crystal & symmetry & functional & mean Lu-site bond distance (CN = 8) [angstrom] \\
\hline
monoclinic lanthanum lutetium niobium oxide (LaLuNb$_{2}$O$_{8}$) & No. 5 & DFT (PBE) & 2.360 \\
monoclinic lutetium yttrium tantalum oxide (LuYTa$_{2}$O$_{8}$) & No. 5 & DFT (PBEsol) & 2.317 \\
monoclinic ordered LuTa$_{0.5}$Nb$_{0.5}$O$_{4}$ & No. 5 & DFT (PBE) & 2.321 \\